Simulation summary

| Formula | Symmetry | Functional | Remark | Net moment [μB/atom] |
|---|---|---|---|---|
| Sc3CS2 | Immm | r²SCAN | - | 0.00 |
| monoclinic Mg₂NbN₃ | #12 | r²SCAN | - | 0.00 |
| tetragonal Cs₂VF₅ | #123 | r2SCAN+U | - | 0.00 |
| Na4BaSb2 | R-3m | r2SCAN+rVV10 | - | 0.00 |
| La5Sb3 | P63/mcm | r²SCAN | the magnetic order is undecided | 0.22 |
| MnCr2O8 | P-3 | HSE06+D3 | the magnetic order is undecided | 0.27 |
| triclinic Li₉V₅Si₂O₁₆ | #2 | r2SCAN+U | - | 0.00 |
| hexagonal Fe₆Al₂B | #189 | r²SCAN | - | 1.61 |